| compound | space group | case | method | efficiency of one zone of a flat lens at a wavelength of 532 nm [%] |
|---|---|---|---|---|
| rhombohedral BiAlO3 | R3c | - | Meep, on r2SCAN with the gap of HSE06 | 50.3 |
| sodium selenate | No. 70 | - | Meep, on r2SCAN with the gap of HSE06 | 9.5 |
| scandium titanium oxide Sc2TiO5 | No. 62 | - | Meep, on r2SCAN with the gap of HSE06 | 36.9 |
| Ag2GeTeS2 | No. 36 | - | Meep, on r2SCAN+rVV10 with the gap of HSE06 | 10 |
| CaZnOS | P63mc | - | Meep, on r2SCAN with the gap of HSE06 | 35.3 |
| chalcopyrite BeSiAs2 | No. 122 | gap: own, wavelength: 532, pitch: 239, height: 266 | Meep, on r2SCAN+rVV10 | 78.1 |
| barium niobium tungsten oxide Ba4Nb2WO12 | No. 160 | - | Meep, on r2SCAN with the gap of HSE06 | 38.4 |
| Lu2MgS4 | Fd-3m | - | Meep, on r2SCAN with the gap of HSE06 | 50.9 |